orthorhombic Ba₂Nb₂O₇ (space group Imma, no. 74)
functional: hybrid DFT (HSE06)
theoretical bandgap energy: 3.79 eV

orthorhombic Ca₂Be(SO₄)F₄ (space group Amm2, no. 38)
functional: hybrid DFT (HSE06)
theoretical bandgap energy: 8.24 eV